Relaxed structures from a DFT study of these cases:
- a Si vacancy with added H near the interface of HfO2 on Si(001)
- a Si vacancy near the interface of HfO2 on Si(001)

They can include metastable forms and reference structures, such as a clean host or a free molecule. Learned potentials proposed many of the starting structures, and made any amorphous part.

A periodic cell (H5Hf39O90Si103, charge -1), relaxed in r2SCAN:
237
Lattice="10.8885 0 0 0 10.8885 0 -0.3885 -0.5417 31.6355" pbc="T T T"
O 6.597 9.616 -0.002
O 1.441 9.382 0.144
O 1.281 4.175 0.273
Si 7.717 8.396 0.388
Si 0.234 10.469 0.401
Si 5.521 10.783 0.522
Si 2.465 3.063 0.553
Si 5.915 4.957 0.727
Si 0.048 5.195 0.653
Si 2.499 8.249 0.685
Si 7.554 3.179 0.762
Si 1.299 1.311 1.693
Si 9.423 9.461 1.717
Si 6.687 1.361 1.941
Si 4.067 4.081 1.934
Si 6.776 6.793 1.894
Si 4.035 9.528 1.888
Si 9.397 4.032 1.958
Si 1.236 6.761 1.954
Si 2.638 0.019 3.19
Si 8.142 -0.026 3.167
Si 10.814 2.606 3.177
Si 5.37 8.13 3.239
Si 10.732 8.145 3.223
Si 5.321 2.666 3.329
Si 2.676 5.444 3.267
Si 8.136 5.481 3.312
Si 1.289 4.021 4.55
Si 1.255 9.521 4.547
Si 9.468 1.301 4.593
Si 6.733 4.07 4.615
Si 4.003 6.804 4.636
Si 6.76 9.51 4.552
Si 3.966 1.315 4.651
Si 9.476 6.801 4.676
Si 5.382 -0.046 5.946
Si 10.81 -0.039 5.966
Si 2.623 2.699 5.976
Si 8.118 2.692 5.956
Si -0.037 5.396 5.958
Si 5.356 5.412 5.974
Si 2.615 8.167 5.953
Si 8.079 8.163 5.967
Si 1.278 1.331 7.323
Si 6.727 1.337 7.315
Si 9.501 4.042 7.335
Si 3.99 4.056 7.348
Si 1.295 6.768 7.343
Si 6.727 6.777 7.303
Si 4.005 9.501 7.317
Si 9.442 9.501 7.335
Si 8.102 5.418 8.641
Si 2.649 -0.008 8.673
Si 8.08 -0.023 8.687
Si -0.004 2.703 8.726
Si 5.358 2.686 8.697
Si 2.646 5.412 8.739
Si -0.092 8.129 8.687
Si 5.341 8.095 8.66
Si 9.476 1.349 10.015
Si 6.729 4.093 10.01
Si 9.448 6.741 10.042
Si 1.292 9.505 10.016
Si 6.687 9.459 9.994
Si 3.976 1.342 10.084
Si 4.013 6.764 10.094
Si 1.374 4.026 10.183
Si 5.284 -0.123 11.347
Si 8.121 2.744 11.317
Si -0.032 0.012 11.371
Si -0.092 5.387 11.44
Si 2.62 8.147 11.403
Si 8.036 8.101 11.352
Si 5.393 5.398 11.456
Si 2.817 2.713 11.653
Si 6.729 1.295 12.473
Si 9.457 9.468 12.586
Si 1.275 1.351 12.848
Si 9.382 4.077 12.813
Si 1.31 6.742 12.756
Si 6.695 6.79 12.801
Si 3.899 9.505 12.833
Si 4.323 4.097 13.136
H 5.886 2.03 13.449
Si 8.056 -0.016 13.794
Si 10.706 8.083 13.976
Si -0.11 2.748 14.18
Si 7.914 5.33 14.205
Si 2.704 5.433 14.178
Si 5.225 8.084 14.154
Si 2.561 -0.006 14.27
Si 6.067 3.991 15.143
Si 6.643 9.635 15.141
Si 9.157 1.405 15.272
Si 9.407 6.737 15.403
Si 1.041 9.468 15.41
Si 3.943 1.365 15.558
Si 1.315 4.106 15.551
Si 3.852 6.829 15.717
Si 7.318 2.375 16.436
Si 8.075 8.365 16.393
Si 10.235 -0.218 16.532
Si 5.437 0.009 16.718
Si 0.298 5.89 16.715
Si 1.881 7.705 16.695
Si 2.882 2.915 16.915
Si 5.046 5.194 17.043
O 9.124 9.517 17.181
O 6.545 1.151 17.259
O 6.962 7.655 17.303
H 7.833 3.308 17.49
O 3.977 4.016 17.63
O 10.528 0.453 18.013
O 5.004 9.877 17.976
H 2.028 8.116 18.111
O -0.046 5.432 18.232
O 2.328 2.395 18.389
O 5.756 5.705 18.444
Hf 5.924 8.009 18.965
Hf 9.161 10.238 19.28
Hf 0.93 1.396 19.442
O 7.649 8.993 19.391
O 3.857 7.878 19.546
O 1.609 10.297 19.534
Hf 3.62 9.993 19.672
O 8.014 0.904 19.849
O 10.507 2.84 19.768
O 8.528 6.162 19.826
O 4.238 1.06 19.928
Hf 10.057 4.863 19.943
O 5.883 3.002 20.011
Hf 3.837 3.178 20.103
O 10.044 8.749 20.287
Hf 6.752 4.961 20.36
O 2.394 4.568 20.472
O 8.424 3.778 20.59
O 5.415 9.742 20.619
Hf 6.171 0.931 20.733
O 6.448 7.128 20.688
O 10.414 0.378 20.771
O 4.739 5.072 20.975
O 1.995 1.96 21.071
Hf 3.276 6.617 21.096
Hf 8.308 7.841 21.135
Hf 9.145 2.024 21.335
Hf 0.794 9.579 21.449
O 0.272 5.272 21.537
O 1.451 7.645 21.554
O 2.888 10.072 21.618
O 7.555 9.899 21.877
O 7.256 1.959 22.142
O 3.953 2.906 22.188
Hf 1.607 3.805 22.264
O 4.361 7.666 22.296
O 6.825 4.973 22.433
O 9.07 6.356 22.403
O 10.592 2.822 22.543
O 5.193 0.508 22.622
Hf 3.149 0.895 22.692
Hf 5.627 9.121 22.712
O 10.12 8.736 22.841
O 2.983 5.437 22.909
Hf 0.096 6.762 22.977
Hf 4.96 4.523 23.161
O 7.335 7.961 23.225
O 0.997 -0.269 23.258
O 9.136 0.771 23.397
O 1.975 2.248 23.668
Hf 8.555 9.748 23.688
Hf 6.746 1.5 24.049
O 0.808 5.038 24.04
Hf 7.753 6.006 23.982
Hf 0.141 1.475 24.063
O 5.96 3.259 24.329
O 1.586 7.718 24.323
O 6.586 10.366 24.424
O 3.254 -0.24 24.457
O 5.648 5.987 24.489
O 4.902 8.577 24.73
O 9.873 6.653 24.821
Hf 2.57 5.973 24.916
O 3.603 4.215 25.074
O 8.481 4.418 25.18
Hf 1.6 9.584 25.195
O 0.178 2.853 25.52
O 5.083 1.367 25.576
O 7.936 1.52 25.748
Hf 10.445 4.797 25.74
O 8.785 9.609 25.683
O 0.677 0.402 25.778
O 7.581 7.024 25.833
Hf 4.767 10.287 25.832
Hf 5.606 7.253 26.082
Hf 4.305 2.988 26.416
O 1.348 5.621 26.511
O 3.598 6.796 26.488
Hf 9.348 7.768 26.541
O 0.284 8.716 26.688
O 3.024 9.449 26.713
Hf 7.728 3.298 26.822
O 5.87 4.199 26.87
O 6.169 9.202 27.027
Hf 7.952 -0.113 27.278
Hf 0.416 1.822 27.339
O 2.43 2.69 27.345
O 9.709 3.376 27.338
O 9.843 5.989 27.494
O 4.43 0.334 27.92
O 9.769 0.48 27.855
O 7.067 1.729 28.009
Hf 2.226 6.605 28.079
O 6.014 6.759 28.129
O 8.842 8.884 28.201
O 1.383 0.198 28.52
O 4.67 2.96 28.735
O 7.767 4.354 28.717
O 3.595 5.282 28.714
Hf -0.132 9.704 28.664
Hf 3.051 9.886 28.664
Hf 5.782 4.895 28.864
O 1.598 8.412 28.931
Hf 10.001 4.609 29.01
O 6.918 -0.421 29.139
O 0.45 2.945 29.094
Hf 2.426 3.594 29.171
O 1.115 5.331 29.167
Hf 6.375 8.505 29.181
Hf 5.582 1.17 29.259
O 4.414 8.62 29.367
O 7.518 7.38 30.485
O 10.234 10.193 30.524
O 2.772 2.39 30.724
O 4.654 0.176 30.822
O 5.401 4.83 30.801
H 7.382 2.27 30.932
O 9.783 5.078 30.93
H 2.749 7.023 31.16

A periodic cell (H5Hf39O90Si103, charge -1), relaxed in r2SCAN:
237
Lattice="10.8885 0 0 0 10.8885 0 -0.3885 -0.5417 31.6355" pbc="T T T"
O 1.35 9.347 0.153
O 1.21 4.145 0.271
Si 7.651 8.378 0.379
Si 0.174 10.471 0.397
Si 5.377 10.712 0.432
Si 2.421 3.065 0.539
Si -0.005 5.182 0.65
Si 7.465 3.173 0.731
Si 5.846 4.965 0.719
Si 2.411 8.216 0.685
Si 1.25 1.306 1.676
Si 9.342 9.469 1.693
Si 6.556 1.333 1.844
Si 9.322 4.019 1.927
Si 3.996 4.093 1.925
Si 6.713 6.788 1.892
Si 3.946 9.496 1.879
Si 1.158 6.741 1.964
Si 8.032 -0.023 3.111
Si 10.746 2.597 3.147
Si 2.568 0.009 3.178
Si 5.301 8.118 3.228
Si 10.647 8.145 3.202
Si 5.241 2.651 3.289
Si 2.608 5.435 3.267
Si 8.07 5.466 3.296
Si 9.373 1.298 4.544
Si 1.217 4.009 4.53
Si 1.175 9.515 4.525
Si 6.684 9.513 4.528
Si 3.894 1.307 4.633
Si 6.653 4.057 4.581
Si 3.933 6.796 4.623
Si 9.404 6.797 4.658
Si 5.309 -0.052 5.93
Si 10.715 -0.042 5.927
Si 8.037 2.688 5.92
Si 10.789 5.395 5.931
Si 2.54 8.158 5.925
Si 8.007 8.168 5.944
Si 2.545 2.687 5.96
Si 5.289 5.408 5.957
Si 1.174 1.324 7.294
Si 6.661 1.33 7.292
Si 3.921 4.048 7.323
Si 9.417 4.049 7.284
Si 1.228 6.766 7.32
Si 6.655 6.795 7.285
Si 3.925 9.484 7.288
Si 9.369 9.499 7.321
Si 2.55 -0.038 8.621
Si 8.056 5.445 8.599
Si 8.008 -0.026 8.68
Si 5.297 2.683 8.668
Si 10.76 2.702 8.686
Si 2.577 5.406 8.71
Si 5.271 8.111 8.66
Si 10.732 8.126 8.671
Si 6.71 4.101 9.944
Si 3.883 1.305 9.995
Si 9.379 1.351 10.024
Si 9.386 6.758 10.04
Si 1.22 9.492 10.015
Si 6.615 9.486 10.015
Si 1.25 4.025 10.104
Si 3.958 6.743 10.075
Si 8.005 2.744 11.341
Si -0.118 0.01 11.364
Si 5.235 -0.032 11.361
Si 5.368 5.361 11.402
Si 10.737 5.39 11.425
Si 2.574 8.128 11.387
Si 7.968 8.117 11.365
Si 2.699 2.699 11.487
Si 6.314 1.669 12.562
Si 9.287 9.587 12.614
Si 1.292 6.706 12.746
Si 1.228 1.354 12.798
Si 9.343 4.064 12.81
Si 6.662 6.745 12.798
Si 3.888 9.489 12.792
Si 4.395 3.785 12.87
Si 7.802 0.233 13.783
Si 10.655 8.139 13.941
Si 2.84 5.269 14.086
Si 5.221 8.075 14.131
Si 2.497 -0.065 14.2
Si -0.124 2.736 14.177
Si 7.942 5.348 14.235
H 4.813 1.813 14.739
Si 6.659 9.624 15.124
Si 9.155 1.395 15.296
Si 6.317 4.047 15.395
Si 9.447 6.753 15.394
Si 1.051 9.421 15.409
Si 1.361 4.097 15.509
Si 3.931 6.715 15.648
Si 3.852 1.174 15.691
Si 8.103 8.36 16.394
Si 10.262 -0.244 16.525
Si 1.971 7.637 16.619
Si 7.477 2.383 16.66
Si 0.342 5.875 16.686
Si 5.516 -0.069 16.781
Si 2.937 2.99 16.932
Si 5.193 5.214 17.109
O 9.139 9.515 17.189
O 6.553 1.125 17.29
O 6.968 7.686 17.305
O 4.064 4.025 17.647
H 8.097 3.004 17.868
O 10.569 0.444 18
H 2.177 8.058 18.025
O 5.04 9.833 18.024
O -0.009 5.414 18.203
O 2.366 2.372 18.348
O 5.763 5.776 18.564
Hf 5.971 7.986 19.014
Hf 9.203 10.237 19.285
Hf 0.975 1.394 19.444
O 7.701 8.981 19.412
O 1.661 10.299 19.537
O 3.897 7.882 19.588
Hf 3.666 9.985 19.716
O 10.557 2.84 19.774
O 8.574 6.167 19.844
O 8.057 0.901 19.872
O 4.3 1.059 19.928
Hf 10.104 4.865 19.936
O 5.943 3.014 20.044
Hf 3.904 3.176 20.146
O 10.103 8.756 20.284
Hf 6.811 4.973 20.428
O 2.455 4.567 20.479
O 8.485 3.786 20.628
O 5.465 9.742 20.657
O 10.464 0.384 20.772
Hf 6.22 0.922 20.765
O 6.51 7.144 20.766
O 4.793 5.072 21.04
O 2.052 1.965 21.067
Hf 3.32 6.617 21.13
Hf 8.376 7.859 21.168
Hf 9.192 2.024 21.356
O 0.32 5.275 21.532
Hf 0.833 9.583 21.467
O 1.496 7.649 21.573
O 2.924 10.076 21.642
O 7.618 9.896 21.89
O 7.301 1.955 22.174
O 4.006 2.898 22.215
Hf 1.648 3.806 22.269
O 4.396 7.67 22.335
O 9.117 6.348 22.421
O 6.879 4.945 22.488
O 5.233 0.502 22.649
O -0.244 2.824 22.554
Hf 3.19 0.888 22.725
Hf 5.689 9.11 22.739
O 10.155 8.731 22.832
O 3.014 5.437 22.928
Hf 0.141 6.762 22.988
Hf 4.995 4.527 23.199
O 1.036 -0.26 23.273
O 7.4 7.966 23.259
O 9.194 0.777 23.409
O 2.021 2.257 23.679
Hf 8.606 9.759 23.713
Hf 7.813 6.01 24.01
Hf 0.188 1.481 24.082
Hf 6.78 1.493 24.081
O 0.846 5.044 24.054
O 1.621 7.734 24.341
O 5.962 3.245 24.385
O 6.656 10.362 24.429
O 3.29 -0.239 24.485
O 5.704 5.992 24.51
O 9.922 6.661 24.839
O 4.952 8.592 24.754
Hf 2.604 5.996 24.939
O 3.645 4.241 25.086
O 8.532 4.42 25.21
Hf 1.649 9.587 25.249
O 0.234 2.863 25.537
O 5.127 1.342 25.6
O 8.847 9.617 25.707
O 0.718 0.407 25.797
O 7.981 1.517 25.77
Hf 10.502 4.808 25.761
O 7.637 7.037 25.848
Hf 4.779 10.28 25.883
Hf 5.661 7.258 26.091
Hf 4.372 3 26.399
O 1.399 5.658 26.541
O 3.647 6.83 26.488
Hf 9.397 7.774 26.566
O 0.337 8.714 26.725
Hf 7.79 3.29 26.848
O 3.049 9.491 26.778
O 5.931 4.189 26.89
O 6.222 9.204 27.048
Hf 7.999 -0.129 27.309
O 2.499 2.696 27.341
Hf 0.472 1.829 27.356
O 9.766 3.384 27.358
O 9.885 5.995 27.511
O 4.489 0.327 27.94
O 9.813 0.497 27.865
O 7.095 1.708 28.027
Hf 2.319 6.663 28.11
O 6.103 6.736 28.113
O 8.888 8.898 28.217
O 1.429 0.221 28.549
O 7.819 4.332 28.741
O 3.665 5.291 28.683
Hf -0.076 9.721 28.682
O 4.726 2.955 28.763
Hf 3.118 9.928 28.791
Hf 5.847 4.892 28.877
Hf 10.081 4.627 29.02
O 1.638 8.458 28.989
O 0.523 2.974 29.094
O 6.933 -0.439 29.188
Hf 2.498 3.618 29.156
O 1.191 5.366 29.18
Hf 6.368 8.483 29.177
Hf 5.627 1.169 29.279
O 4.387 8.461 29.257
O 7.497 7.357 30.485
O 10.217 10.23 30.517
O 4.445 -0.018 30.661
O 2.784 2.422 30.735
O 5.37 4.861 30.798
H 7.285 2.292 30.887
O 9.777 5.11 30.919
H 2.673 6.996 31.163
O 6.103 9.02 31.58

A periodic cell (H5Hf39O90Si103, charge -1), relaxed in r2SCAN:
237
Lattice="10.8885 0 0 0 10.8885 0 -0.3885 -0.5417 31.6355" pbc="T T T"
O 1.291 9.263 0.156
O 1.173 4.069 0.276
Si 7.623 8.322 0.396
Si 0.154 10.428 0.392
Si 5.337 10.65 0.419
Si 2.406 3.016 0.541
Si 7.421 3.116 0.748
Si 5.812 4.917 0.736
Si 10.866 5.127 0.654
Si 2.366 8.15 0.697
Si 1.228 1.252 1.683
Si 9.309 9.427 1.694
Si 6.51 1.268 1.845
Si 3.956 4.045 1.947
Si 9.286 3.969 1.923
Si 6.674 6.736 1.912
Si 3.902 9.439 1.878
Si 1.121 6.679 1.989
Si 10.702 2.538 3.149
Si 7.983 10.801 3.124
Si 5.249 8.061 3.241
Si 10.597 8.085 3.213
Si 2.524 10.832 3.188
Si 5.193 2.581 3.298
Si 2.559 5.372 3.299
Si 8.025 5.4 3.309
Si 6.631 9.448 4.548
Si 1.127 9.452 4.539
Si 3.847 1.234 4.647
Si 9.325 1.241 4.554
Si 1.156 3.944 4.554
Si 6.601 3.988 4.593
Si 3.881 6.739 4.647
Si 9.35 6.736 4.674
Si 7.973 2.615 5.938
Si 10.663 10.782 5.94
Si 2.494 2.616 5.968
Si 5.232 5.337 5.973
Si 10.715 5.324 5.96
Si 2.48 8.094 5.952
Si 7.941 8.091 5.968
Si 5.249 10.76 5.958
Si 1.132 1.259 7.307
Si 6.589 1.264 7.318
Si 3.858 3.978 7.34
Si 9.329 3.977 7.318
Si 1.16 6.697 7.341
Si 6.587 6.713 7.32
Si 3.871 9.402 7.33
Si 9.302 9.438 7.329
Si 2.512 -0.089 8.652
Si 7.93 -0.104 8.694
Si 5.228 2.625 8.703
Si 10.691 2.62 8.686
Si 2.504 5.327 8.726
Si 7.95 5.35 8.663
Si 5.196 8.002 8.712
Si 10.653 8.059 8.68
Si 9.302 1.287 10.019
Si 1.161 9.428 9.998
Si 6.53 9.41 10.037
Si 3.846 1.25 10.055
Si 1.149 3.962 10.108
Si 6.603 4.008 10.053
Si 3.879 6.609 10.14
Si 9.299 6.689 10.055
Si 10.667 -0.094 11.331
Si 5.231 -0.066 11.408
Si 7.942 2.632 11.381
Si 10.655 5.341 11.447
Si 7.865 8.014 11.382
Si 2.492 8.059 11.371
Si 2.524 2.593 11.493
Si 5.214 5.193 11.572
Si 9.256 9.441 12.605
Si 6.382 1.526 12.705
Si 3.817 9.427 12.733
Si 1.064 1.267 12.777
Si 9.256 4.013 12.822
Si 1.162 6.72 12.768
Si 6.518 6.691 12.853
Si 3.873 3.776 13.07
Si 7.875 0.097 13.701
Si 10.543 8.07 13.985
Si 2.354 -0.194 14.075
Si 10.702 2.725 14.184
Si 2.581 5.402 14.166
Si 5.13 8.107 14.17
Si 7.845 5.323 14.251
H 3.154 0.66 15.013
Si 4.67 2.604 15.127
Si 6.495 9.78 15.086
Si 9.123 1.347 15.241
Si 0.973 9.368 15.412
Si 9.233 6.808 15.484
Si 1.183 4.154 15.569
Si 3.855 6.761 15.71
Si 6.462 4.072 15.767
Si 5.357 0.497 16.43
Si 7.905 8.537 16.415
Si 10.239 -0.222 16.491
Si 0.18 5.933 16.728
Si 1.874 7.634 16.687
Si 7.678 2.375 16.809
Si 3.024 3.267 16.873
O 9.066 9.591 17.175
O 6.561 1.236 17.326
Si 5.164 5.358 17.269
O 6.721 7.989 17.355
O 4.325 -0.2 17.49
O 10.585 0.482 17.949
O 3.968 4.294 17.887
H 8.467 2.802 17.991
O 2.474 2.341 18.14
H 2.018 8.078 18.096
O -0.051 5.471 18.264
O 5.86 5.887 18.666
Hf 6.078 8.024 19.232
Hf 1.058 1.481 19.328
Hf 9.313 10.246 19.274
Hf 3.722 10.169 19.399
O 1.696 10.392 19.418
O 3.973 8.023 19.521
O 7.91 8.883 19.465
O 10.6 2.874 19.732
O 8.145 0.882 19.877
O 8.601 6.176 19.89
O 4.308 1.188 20.022
O 6.026 3.084 20.003
Hf 10.142 4.879 19.996
Hf 3.977 3.282 20.113
O 5.651 9.925 20.084
O 10.257 8.772 20.268
O 2.538 4.666 20.487
Hf 6.902 5.003 20.498
O 10.57 0.421 20.726
Hf 6.268 0.996 20.688
O 8.546 3.782 20.678
O 2.103 2.087 20.973
O 6.619 7.201 20.959
O 4.878 5.146 21.07
Hf 3.377 6.709 21.101
Hf 8.538 7.901 21.232
Hf 9.277 2.01 21.358
Hf 0.967 9.636 21.378
O 3.005 10.145 21.449
O 0.41 5.304 21.552
O 1.58 7.681 21.568
O 7.633 9.836 21.922
O 7.368 1.939 22.176
O 4.098 2.936 22.197
Hf 1.743 3.84 22.259
O 4.425 7.825 22.281
O 9.203 6.322 22.445
O 5.325 0.401 22.538
O -0.151 2.849 22.529
O 6.958 4.909 22.541
Hf 3.293 0.874 22.597
O 10.195 8.729 22.801
O 3.108 5.526 22.922
Hf 5.799 9.087 22.867
Hf 0.232 6.782 22.998
O 1.148 -0.258 23.21
Hf 5.044 4.552 23.204
O 9.315 0.777 23.361
O 7.527 7.975 23.392
O 2.131 2.239 23.612
Hf 8.698 9.78 23.728
Hf 0.309 1.494 24.036
Hf 7.901 5.998 24.04
Hf 6.827 1.509 24.081
O 0.945 5.057 24.062
O 1.693 7.746 24.332
O 3.42 -0.293 24.392
O 5.972 3.239 24.422
O 5.786 6.001 24.519
O 6.716 10.391 24.458
O 5.077 8.56 24.769
O 10.013 6.656 24.85
Hf 2.684 6.026 24.951
O 3.698 4.262 25.057
O 8.624 4.404 25.225
Hf 1.744 9.605 25.208
O 0.339 2.865 25.511
O 5.167 1.324 25.593
O 8.044 1.524 25.74
O 8.895 9.595 25.71
O 0.81 0.414 25.751
Hf -0.287 4.805 25.765
O 7.734 6.969 25.917
Hf 4.845 10.269 25.886
Hf 5.768 7.225 26.138
Hf 4.461 3.018 26.35
O 3.737 6.846 26.499
O 1.491 5.676 26.56
Hf 9.497 7.758 26.576
O 0.409 8.742 26.696
O 3.109 9.516 26.748
Hf 7.883 3.271 26.856
O 6.019 4.173 26.906
O 6.282 9.163 27.066
Hf 8.075 -0.172 27.324
Hf 0.561 1.822 27.327
O 2.601 2.682 27.319
O 9.864 3.374 27.347
O 9.985 5.984 27.527
O 9.891 0.493 27.83
O 4.584 0.281 27.942
O 7.173 1.66 28.021
Hf 2.443 6.662 28.143
O 6.179 6.695 28.148
O 8.981 8.897 28.215
O 1.507 0.221 28.53
O 3.77 5.248 28.655
Hf -0.002 9.72 28.675
O 4.816 2.913 28.791
O 7.904 4.284 28.753
Hf 3.178 9.928 28.793
Hf 5.937 4.845 28.91
Hf 10.195 4.608 29.022
O 1.689 8.46 28.983
O 0.623 2.956 29.069
Hf 2.601 3.586 29.148
O 6.998 -0.492 29.209
O 1.304 5.344 29.199
O 4.37 8.361 29.19
Hf 6.364 8.445 29.204
Hf 5.714 1.132 29.285
O 7.488 7.307 30.502
O 10.258 10.231 30.503
O 4.437 -0.104 30.614
O 2.807 2.4 30.752
O 5.376 4.819 30.813
H 7.236 2.24 30.895
O 9.814 5.085 30.906
H 2.632 6.929 31.177
O 6.06 8.95 31.565

A periodic cell (H5Hf39O90Si103, net moment 1 μB), relaxed in r2SCAN:
237
Lattice="10.8885 0 0 0 10.8885 0 -0.3885 -0.5417 31.6355" pbc="T T T"
O 1.304 9.305 0.151
O 1.181 4.11 0.268
Si 7.626 8.352 0.367
Si 0.151 10.451 0.392
Si 5.347 10.687 0.414
Si 2.404 3.042 0.519
Si 10.866 5.157 0.648
Si 7.435 3.15 0.716
Si 5.818 4.944 0.712
Si 2.379 8.183 0.668
Si 1.233 1.279 1.66
Si 9.314 9.444 1.676
Si 6.527 1.307 1.824
Si 9.294 3.989 1.908
Si 3.969 4.067 1.913
Si 6.687 6.762 1.883
Si 3.916 9.465 1.857
Si 1.138 6.71 1.961
Si 10.717 2.562 3.124
Si 7.999 10.834 3.089
Si 2.538 -0.026 3.157
Si 5.267 8.087 3.209
Si 10.615 8.113 3.182
Si 5.208 2.62 3.269
Si 2.581 5.399 3.257
Si 8.038 5.431 3.28
Si 9.342 1.263 4.519
Si 1.183 3.972 4.508
Si 1.142 9.48 4.503
Si 6.651 9.481 4.504
Si 3.862 1.272 4.606
Si 6.617 4.022 4.564
Si 3.903 6.761 4.605
Si 9.371 6.763 4.635
Si 5.272 -0.087 5.899
Si 10.676 -0.083 5.902
Si 2.508 2.644 5.932
Si 7.997 2.645 5.893
Si 5.256 5.376 5.942
Si 10.75 5.354 5.902
Si 2.501 8.116 5.899
Si 7.971 8.131 5.917
Si 9.37 4.01 7.247
Si 3.889 9.447 7.247
Si 1.137 1.281 7.264
Si 6.625 1.28 7.265
Si 3.882 4.003 7.291
Si 1.184 6.723 7.29
Si 6.623 6.766 7.268
Si 9.334 9.454 7.299
Si 2.507 -0.095 8.58
Si 5.267 2.643 8.632
Si 10.697 2.649 8.64
Si 8.027 5.412 8.574
Si 5.233 8.092 8.631
Si 7.96 -0.087 8.658
Si 2.525 5.355 8.668
Si 10.691 8.077 8.651
Si 3.853 1.246 9.931
Si 6.677 4.067 9.907
Si 9.326 1.294 9.986
Si 1.161 3.986 10.045
Si 3.904 6.713 10.001
Si 9.345 6.717 10.035
Si 1.181 9.442 9.987
Si 6.578 9.438 10.025
Si 10.703 -0.065 11.327
Si 7.981 2.711 11.303
Si 5.307 5.344 11.32
Si 2.537 8.068 11.348
Si 5.193 -0.051 11.35
Si 2.571 2.596 11.361
Si 10.692 5.344 11.43
Si 7.916 8.036 11.388
Si 6.32 1.645 12.543
Si 4.196 3.752 12.621
Si 9.254 9.512 12.617
Si 1.179 1.266 12.745
Si 1.277 6.65 12.736
Si 3.874 9.414 12.742
Si 9.31 3.987 12.815
Si 6.583 6.645 12.823
Si 7.786 0.207 13.786
Si 10.599 8.034 13.96
Si 2.398 -0.237 14.062
Si -0.104 2.67 14.144
Si 2.834 5.189 14.075
Si 5.207 8.056 14.141
Si 7.829 5.178 14.263
H 4.154 1.606 14.47
Si 6.631 9.629 15.138
Si 9.238 1.303 15.262
Si 9.341 6.649 15.418
Si 1.061 9.308 15.417
Si 1.354 4.021 15.493
Si 3.956 6.649 15.627
Si 4.711 2.033 15.782
Si 6.45 3.8 15.861
Si 8.078 8.354 16.417
Si 10.315 10.566 16.53
Si 1.971 7.515 16.612
Si 0.298 5.793 16.662
Si 5.709 0.09 16.828
Si 7.863 2.243 16.927
Si 2.998 3.1 16.993
O 9.179 9.454 17.182
Si 5.152 5.248 17.256
O 6.906 7.762 17.333
O 7.009 0.909 17.493
O 3.909 4.248 17.849
O 10.588 0.431 17.977
H 2.168 7.915 18.026
O 4.99 10.033 17.971
H 8.656 2.786 18.052
O -0.018 5.35 18.184
O 2.413 2.29 18.283
O 5.793 5.86 18.63
Hf 5.986 8.052 19.102
Hf 9.228 10.277 19.289
O 7.735 9.021 19.432
Hf 1.004 1.422 19.452
O 1.682 10.324 19.521
O 3.911 7.948 19.579
Hf 3.685 10.06 19.696
O 10.584 2.86 19.789
O 8.603 6.197 19.855
O 8.114 0.93 19.952
O 4.35 1.114 19.987
O 5.993 3.073 20.02
Hf 10.123 4.883 19.963
Hf 3.956 3.225 20.207
O 10.135 8.794 20.272
O 2.483 4.598 20.508
Hf 6.853 5.006 20.484
O 5.497 9.761 20.624
O 8.523 3.815 20.676
O 10.508 0.412 20.775
Hf 6.262 0.927 20.809
O 6.551 7.187 20.814
O 2.088 2.006 21.062
O 4.825 5.107 21.072
Hf 3.333 6.656 21.141
Hf 8.432 7.902 21.194
Hf 9.222 2.043 21.405
O 0.348 5.308 21.544
Hf 0.862 9.614 21.468
O 1.518 7.676 21.576
O 2.944 10.115 21.627
O 7.618 9.935 21.909
O 7.312 1.994 22.213
O 4.054 2.921 22.251
Hf 1.671 3.842 22.294
O 4.412 7.712 22.332
O 9.138 6.367 22.427
O 6.906 4.955 22.526
O -0.205 2.861 22.574
O 5.257 0.497 22.663
Hf 3.216 0.904 22.734
O 10.157 8.753 22.808
Hf 5.719 9.129 22.763
O 3.037 5.483 22.94
Hf 0.163 6.791 23.001
Hf 5.011 4.567 23.236
O 1.059 -0.238 23.276
O 7.441 8.003 23.281
O 9.24 0.806 23.395
O 2.054 2.279 23.685
Hf 8.628 9.797 23.732
Hf 7.846 6.041 24.033
Hf 0.224 1.507 24.095
Hf 6.783 1.525 24.117
O 0.87 5.074 24.066
O 1.631 7.767 24.342
O 5.956 3.275 24.44
O 6.691 10.392 24.449
O 3.311 -0.222 24.487
O 5.736 6.03 24.521
O 9.943 6.688 24.845
O 4.983 8.621 24.756
Hf 2.62 6.039 24.957
O 3.661 4.287 25.091
O 8.557 4.447 25.227
Hf 1.666 9.613 25.263
O 0.266 2.893 25.546
O 5.139 1.355 25.612
O 8.878 9.645 25.716
O 0.739 0.433 25.804
O 8.009 1.547 25.773
Hf 10.53 4.834 25.775
O 7.664 7.065 25.864
Hf 4.786 10.299 25.901
Hf 5.687 7.286 26.106
Hf 4.407 3.037 26.391
O 3.671 6.872 26.493
O 1.421 5.7 26.557
Hf 9.423 7.797 26.582
O 0.358 8.741 26.734
O 3.059 9.52 26.787
Hf 7.818 3.314 26.865
O 5.961 4.219 26.906
O 6.235 9.22 27.059
Hf 8.021 -0.114 27.323
O 2.53 2.721 27.337
Hf 0.497 1.855 27.365
O 9.795 3.411 27.367
O 9.908 6.019 27.521
O 9.831 0.527 27.87
O 4.51 0.336 27.95
O 7.109 1.718 28.029
Hf 2.362 6.701 28.133
O 6.128 6.751 28.115
O 8.909 8.926 28.222
O 1.447 0.249 28.557
O 3.699 5.308 28.671
Hf -0.057 9.747 28.686
O 4.751 2.97 28.766
O 7.843 4.342 28.756
Hf 3.131 9.957 28.815
Hf 5.877 4.911 28.889
Hf 10.121 4.652 29.027
O 1.647 8.49 29.007
O 0.558 3.002 29.095
O 6.943 -0.43 29.203
Hf 2.536 3.639 29.151
O 1.227 5.393 29.192
O 4.366 8.435 29.225
Hf 6.353 8.494 29.181
Hf 5.647 1.184 29.285
O 7.474 7.336 30.475
O 10.211 10.243 30.516
O 4.419 -0.046 30.639
O 2.789 2.422 30.726
O 5.344 4.857 30.799
H 7.259 2.273 30.872
O 9.777 5.117 30.922
H 2.642 6.965 31.147
O 6.075 8.995 31.565
